DFT results

P in place of one Si atom 5.0 Å below the Ni/Si-terminated NiSi(010) surface, axes b < a < c / rev-vdW-DF2 (remark: this method missed its lab check on pure metals) / substitution energy of P for Si (P referenced to gas-phase PH3 minus 3/2 H2, Si to solid Si) -0.18 eV
one In dopant at a first-layer Ir lattice site of the Ir(100) slab / r2SCAN+rVV10 on rescaled rev-vdW-DF2 geometries (remark: the same calculation in rev-vdW-DF2 missed its lab check on pure metals; the real surface reconstructs, unlike this one) / substitution energy of In for Ir (In referenced to gas-phase InH3 minus 3/2 H2, Ir to solid Ir) -3.80 eV / segregation energy ΔE_seg referenced to a like site 3.8 Å beneath the surface (negative values favour this site) -2.17 eV
C54-TiSi2(111) slab with one C atom substituted at the Ti site 1.0 Å below its Si-terminated surface, axes a < b < c, C relaxes off the site / r2SCAN+rVV10 on rescaled rev-vdW-DF2 geometries (remark: the same calculation in rev-vdW-DF2 missed its lab check on pure metals; the clean surface is partly reconstructed) / substitution energy E_subst with CH4 gas minus 2 H2 as the C source and solid Ti as the Ti sink 4.58 eV
Ge_Al in CoAl(110) (Al/Co-terminated, site depth 4.1 Å) / r2SCAN+rVV10 on rescaled rev-vdW-DF2 geometries (remark: the same calculation in rev-vdW-DF2 missed its lab check on pure metals; the slab may have a lower magnetic state) / E_sub (Ge replacing Al, solid Ge and Al as references) 0.93 eV
Nb in place of one Al atom in the top plane of the Al/Ir-terminated IrAl(110) surface / RPBE on rescaled rev-vdW-DF2 geometries (remark: the same calculation in rev-vdW-DF2 missed its lab check on pure metals) / E_sub (Nb replacing Al, solid Nb and Al as references) 0.84 eV / segregation energy ΔE_seg referenced to a like site 4.4 Å beneath the surface (negative values favour this site) -0.70 eV
O in place of one Mo atom 1.7 Å below the Si-terminated hexagonal MoSi2(10-11) surface, O relaxes off the site / BEEF-vdW on rescaled rev-vdW-DF2 geometries (remark: the same calculation in rev-vdW-DF2 missed its lab check on pure metals; metastable, as the impurity lies lower away from the site) / substitutional formation energy E_f (μ_O from gaseous H2O minus H2, μ_Mo from bulk solid Mo) 1.89 eV / segregation energy ΔE_seg referenced to a like site 4.6 Å beneath the surface (negative values favour this site) -1.56 eV
Ru-substituted Al3Ta(110) (Al-terminated, one Al → Ru, site depth 5.3 Å) / r2SCAN+rVV10 on rescaled rev-vdW-DF2 geometries (remark: the same calculation in rev-vdW-DF2 missed its lab check on pure metals) / E_sub (Ru replacing Al, solid Ru and Al as references) 0.90 eV
C_Si in CoSi2(110) (Co/Si-terminated, site depth 1.9 Å) / BEEF-vdW on rescaled rev-vdW-DF2 geometries (remark: the same calculation in rev-vdW-DF2 missed its lab check on pure metals) / substitution energy E_subst with CH4 gas minus 2 H2 as the C source and solid Si as the Si sink 3.46 eV / segregation energy ΔE_seg referenced to a like site 3.8 Å beneath the surface (negative values favour this site) -0.35 eV
Mo in place of one Si atom 1.9 Å below the Si-terminated TaSi2(10-12) surface / RPBE on rescaled rev-vdW-DF2 geometries (remark: the same calculation in rev-vdW-DF2 missed its lab check on pure metals) / E_sub (Mo replacing Si, solid Mo and Si as references) 1.77 eV / segregation energy ΔE_seg referenced to a like site 4.2 Å beneath the surface (negative values favour this site) -0.28 eV
Mo-substituted IrSi(011) (Si-terminated, one Si → Mo, site depth 1.5 Å), axes b < a < c / rev-vdW-DF2 (remark: this method missed its lab check on pure metals; a whole plane shifted sideways, so it may depend on the slab's size) / E_sub (Mo replacing Si, solid Mo and Si as references) 2.05 eV
Ru in place of one Ni atom 2.1 Å below the Al/Ni-terminated NiAl(110) surface / rev-vdW-DF2 (remark: this method missed its lab check on pure metals) / reaction energy for substituting Ru for Ni, consuming solid Ru and forming ferromagnetic solid Ni 0.14 eV / segregation energy ΔE_seg referenced to a like site 4.2 Å beneath the surface (negative values favour this site) 0.12 eV
Ag in place of one Co atom 0.1 Å below the Co/Si-terminated CoSi(100) surface / r2SCAN+rVV10 on rescaled rev-vdW-DF2 geometries (remark: the same calculation in rev-vdW-DF2 missed its lab check on pure metals; the slab may have a lower magnetic state; the clean slab may be magnetic) / reaction energy for substituting Ag for Co, consuming solid Ag and forming ferromagnetic solid Co 0.61 eV
Sn in place of one Si atom 3.0 Å below the Si-terminated NiSi2(111) surface / r2SCAN+rVV10 on rescaled rev-vdW-DF2 geometries (remark: the same calculation in rev-vdW-DF2 missed its lab check on pure metals) / substitution energy referenced to solid α-Sn and solid Si 1.34 eV / segregation energy ΔE_seg referenced to a like site 4.6 Å beneath the surface (negative values favour this site) -0.06 eV
F-doped W(110) (one substitutional dopant, site 2.2 Å below the surface) / BEEF-vdW on rescaled rev-vdW-DF2 geometries (remark: the same calculation in rev-vdW-DF2 missed its lab check on pure metals) / substitution energy ΔE_sub (F source: HF gas minus 0.5 H2, W sink: solid W) 4.33 eV / segregation energy ΔE_seg referenced to a like site 4.4 Å beneath the surface (negative values favour this site) -0.56 eV
As_Rh substitutional defect 0.8 Å beneath the Si-terminated MnP-type RhSi(011) surface, axes b < a < c, As relaxes off the site / rev-vdW-DF2 (remark: this method missed its lab check on pure metals; metastable, as the impurity lies lower away from the site) / substitution energy of As for Rh (As referenced to gas-phase AsH3 minus 3/2 H2, Rh to solid Rh) 0.90 eV
Ru in place of one Rh atom 1.2 Å below the Rh(110) surface / rev-vdW-DF2 (remark: this method missed its lab check on pure metals) / E_sub (Ru replacing Rh, solid Ru and Rh as references) 0.03 eV / segregation energy ΔE_seg referenced to a like site 5.2 Å beneath the surface (negative values favour this site) 0.00 eV